Simulation summary

r²SCAN+rVV10 gives the reaction Al* + F* + Al(CH3)3(g) → Al(CH3)* + AlF(CH3)2(g) at a top Al atom (originally bonded to 3 O and 3 F) on fluorinated α-Al₂O₃(0001) with 15.3 F/nm² (surface unit cell of 1.37 nm²) (remark: not checked against measurements) a ΔE of ligand uptake of 0.85 eV.
RPBE//r²SCAN+rVV10 predicts that the reaction La(CH3)2* + F* + CH4(g) → La(CH3)3* + HF(g) at a top La atom (originally bonded to 9 F) on LaF₃(0001) slab (surface unit cell of 1.33 nm²) (remark: not checked against measurements) has a ΔE of ligand uptake of 3.52 eV.
ωB97M-V//r²SCAN+rVV10 predicts that the reaction Sn* + F* + HCOOH(g) → Sn(HCOO)* + HF(g) at a top Sn atom (originally bonded to 6 F) on SnF₄(001) slab (surface unit cell of 1.65 nm²) (remark: not checked against measurements) has a ΔE of ligand uptake of 0.00 eV.
rev-vdW-DF2//r²SCAN+rVV10 predicts that the reaction HfBr2* + Cl* + HBr(g) → HfBr3* + HCl(g) at a top Hf atom (originally bonded to 4 O and 3 Cl) on chlorinated m-HfO₂(1̄11), Cl areal density 9.2 × 10¹⁴ cm⁻² (surface unit cell of 1.31 nm²) (remark: not checked against measurements; includes the strain of a crowded layer; may include a rearrangement of the surface) has a ΔE of ligand uptake of 0.03 eV.
ωB97M-V//r²SCAN+rVV10 predicts that the reaction Ga* + HCOOH(g) → Ga(HCOO)* + H* (on O) at a top Ga atom (originally bonded to 3 O) on clean β-Ga₂O₃(010) (surface unit cell of 1.37 nm²) (remark: not checked against measurements; the surface is metastable, as it has a lower form) has a ΔE of ligand uptake of -3.49 eV.
r²SCAN+rVV10 predicts that the reaction Al* + F* + H2(g) → AlH* + HF(g) at a top Al atom (originally bonded to 5 F) on α-AlF₃(011̄2) at its fivefold-coordinated site (surface unit cell of 1.92 nm²) (remark: not checked against measurements; a state may be metastable) has a ΔE of ligand uptake of 2.39 eV.
HSE06-D3(BJ)//r²SCAN+rVV10 predicts that the reaction Hf(hfac)3* + F* + Hhfac(g) → Hf(hfac)4* + HF(g) at a top Hf atom (originally bonded to 6 F) on amorphous HfF₄ (a-HfF₄) (surface unit cell of 1.39 nm²) (remark: not checked against measurements; a state may be metastable; crowded by its periodic images; includes a rearrangement of the surface; one site of one small amorphous model) has a ΔE of ligand uptake of 0.48 eV.
HSE06-D3(BJ)//r²SCAN+rVV10 predicts that the reaction Ni(CH3)* + F* + CH4(g) → Ni(CH3)2* + HF(g) at a top Ni atom (originally bonded to 5 F) on NiF₂(110) slab (surface unit cell of 1.20 nm²) (remark: not checked against measurements; includes a rearrangement of the surface) has a ΔE of ligand uptake of 2.95 eV.
r²SCAN+rVV10 gives the reaction HfBr3* + F* + SiBr4(g) → HfBr4* + SiFBr3(g) at a top Hf atom (originally bonded to already come out onto the surface, 6.3 Å from its site, and has 6 F) on F-covered monoclinic HfO₂(1̄11), 18.3 F atoms/nm² (on a reconstructed surface, cell area 1.31 nm²) (remark: not checked against measurements; a state may be metastable; the surface has many rebuilt forms, and lower ones may exist; the surface is metastable, as it has a lower form) a ΔE of ligand uptake of 0.01 eV.
RPBE//r²SCAN+rVV10 predicts that the reaction Zn(CH3)* + F* + Al(CH3)3(g) → Zn(CH3)2* + AlF(CH3)2(g) at a top Zn atom (originally bonded to 4 F and 1 O) on fluorinated wurtzite ZnO(10-10), with 11.9 F per nm² (1.34 nm² cell) (remark: not checked against measurements; a state may be metastable; the surface is metastable, as it has a lower form) has a ΔE of ligand uptake of -0.17 eV.
rev-vdW-DF2//r²SCAN+rVV10 predicts that the reaction In* + F* + Zn(C2H5)2(g) → In(C2H5)* + ZnF(C2H5)(g) at a top In atom (originally bonded to 3 O and 3 F) on fluorinated (111) surface of cubic bixbyite In₂O₃, 3.4 F atoms/nm² (surface unit cell of 1.78 nm²) (remark: not checked against measurements; a state may be metastable) has a ΔE of ligand uptake of 0.62 eV.
HSE06-D3(BJ)//r²SCAN+rVV10 gives the reaction Ti(acac)* + F* + Sn(acac)2(g) → Ti(acac)2* + SnF(acac)(g) at a top Ti atom (originally bonded to 4 O and 2 F) on fluorinated anatase TiO₂(101) surface bearing 10.3 F per nm² (surface unit cell of 1.16 nm²) (remark: not checked against measurements; crowded by its periodic images) a ΔE of ligand uptake of 0.08 eV.
ωB97M-V//r²SCAN+rVV10 gives the reaction Zr* + F* + HCl(g) → ZrCl* + HF(g) at a top Zr atom (originally bonded to 6 F) on (1̄11)-oriented β-ZrF₄ surface (surface unit cell of 1.80 nm²) (remark: not checked against measurements) a ΔE of ligand uptake of 0.30 eV.
rev-vdW-DF2//r²SCAN+rVV10 predicts that the reaction Cu(acac)* + Hacac(g) → Cu(acac)2* + H* (on O) at a top Cu atom (originally bonded to 3 O) on CuO(111) at zero adsorbate coverage (surface unit cell of 1.39 nm²) (remark: not checked against measurements; a state may be metastable; crowded by its periodic images; its electronic state is in doubt; r2SCAN+rVV10 distorts this crystal's cell) has a ΔE of ligand uptake of -0.58 eV.
HSE06-D3(BJ)//r²SCAN+rVV10 gives the reaction Al* + NH3(g) → Al(NH3)* at a top Al atom (originally bonded to 4 F and 2 O) on amorphous AlOF (a-AlOF) (on a reconstructed surface, cell area 1.39 nm²) (remark: not checked against measurements; a state may be metastable; one site of one small amorphous model) a ΔE of ligand uptake of -1.27 eV.
RPBE//r²SCAN+rVV10 gives the reaction Cu* + Hhfac(g) → Cu(hfac)* + 0.5 H2(g) at the added Cu atom (originally bonded to 3 Cu) on (111) surface of copper with one adatom (surface unit cell of 1.37 nm²) (remark: not checked against measurements) a ΔE of ligand uptake of -0.12 eV.
RPBE//r²SCAN+rVV10 gives the reaction Sc* + F* + SiBr4(g) → ScBr* + SiFBr3(g) at a top Sc atom (originally bonded to 5 F) on ScF3(100) at its fivefold site (1.62 nm² cell) (remark: not checked against measurements) a ΔE of ligand uptake of -0.18 eV.
r²SCAN+rVV10 predicts that the reaction IrCl2* + CO(g) → IrCl2(CO)* at the added Ir atom (originally bonded to 3 Ir) on (111) surface of iridium with one adatom (surface unit cell of 1.59 nm²) (remark: not checked against measurements; a state may be metastable) has a ΔE of ligand uptake of -2.33 eV.
r²SCAN+rVV10 gives the reaction Mn(PMe3)* + PMe3(g) → Mn(PMe3)2* at a top Mn atom (originally bonded to 5 Cl) on MnCl₂(101̄4) slab (surface unit cell of 1.58 nm²) (remark: not checked against measurements; a state may be metastable) a ΔE of ligand uptake of -0.62 eV.
rev-vdW-DF2//r²SCAN+rVV10 gives the reaction Fe* + CO(g) → Fe(CO)* at a top Fe atom (originally bonded to 5 Cl) on FeCl₂(101̄4) slab (surface unit cell of 1.50 nm²) (remark: not checked against measurements; another spin state is close in energy; its electronic state is in doubt) a ΔE of ligand uptake of -0.55 eV.
ωB97M-V//r²SCAN+rVV10 gives the reaction Zn* + F* + SiCl4(g) → ZnCl* + SiFCl3(g) at a top Zn atom (originally bonded to 5 F) on ZnF2(110) (1.65 nm² cell) (remark: not checked against measurements) a ΔE of ligand uptake of -0.81 eV.
HSE06-D3(BJ)//r²SCAN+rVV10 gives the reaction ZrCl2* + F* + SiCl4(g) → ZrCl3* + SiFCl3(g) at a top Zr atom (originally bonded to 6 F) on (100)-oriented β-ZrF₄ surface (surface unit cell of 1.54 nm²) (remark: not checked against measurements; a state may be metastable) a ΔE of ligand uptake of 0.05 eV.
ωB97M-V//r²SCAN+rVV10 predicts that the reaction Al* + F* + HCl(g) → AlCl* + HF(g) at a top Al atom (originally bonded to 3 N and 3 F) on AlN(0001), with three F for every four top Al atoms (surface unit cell of 1.33 nm²) (remark: not checked against measurements; the polar slab has an unscreened field) has a ΔE of ligand uptake of -0.07 eV.
rev-vdW-DF2//r²SCAN+rVV10 predicts that the reaction Ni(HCOO)* + Cl* + HCOOH(g) → Ni(HCOO)2* + HCl(g) at a top Ni atom (originally bonded to 5 Cl) on NiCl2(10-14) (1.44 nm² cell) (remark: not checked against measurements) has a ΔE of ligand uptake of 0.48 eV.
r²SCAN+rVV10 predicts that the reaction Mg(hfac)* + Cl* + Hhfac(g) → Mg(hfac)2* + HCl(g) at a top Mg atom (originally bonded to 5 Cl) on MgCl2(10-14) (1.56 nm² cell) (remark: not checked against measurements) has a ΔE of ligand uptake of -0.41 eV.
rev-vdW-DF2//r²SCAN+rVV10 predicts that the reaction Ga(acac)* + F* + Hacac(g) → Ga(acac)2* + HF(g) at a top Ga atom (originally bonded to 5 F) on amorphous GaF₃ (a-GaF₃) (surface unit cell of 1.39 nm²) (remark: not checked against measurements; a state may be metastable; one site of one small amorphous model) has a ΔE of ligand uptake of -0.09 eV.
r²SCAN+rVV10 predicts that the reaction Zr* + Hhfac(g) → Zr(hfac)* + H* (on O) at a top Zr atom (originally bonded to 6 O) on clean m-ZrO₂(1̄11) (surface unit cell of 1.33 nm²) (remark: not checked against measurements) has a ΔE of ligand uptake of -3.04 eV.